DFT results

## CCCHCCF* dissociating to CCCHCC* + F* on Al/Cu-terminated θ-CuAl2(101)
rev-vdW-DF2 results
C-F bond length in the transition state (breaking bond): 1.53 Å
TS imaginary mode frequency with a frozen slab (absolute value): 143 cm-1
Bader charge on the adsorbate in the transition state (net): -2.89 e
ZPE difference between transition state and initial state: -0.04 eV